Computed values

rev-vdW-DF2//r2SCAN+rVV10 run on bare noncrystalline HfO2, reaction MoO2Cl2 → MoO2Cl* + Cl* at a full inhibitor layer of aniline (bound by aniline → C6H6N* + H*; 1.7 per nm²), less one molecule per cell,, 1.19 nm² cell (remark: not checked against measurements; one patch of a glass that a learned potential made; the reference layer relaxed to a lower form) finished: reaction energy (from the separated reactants to the adsorbed products) = -2.43 eV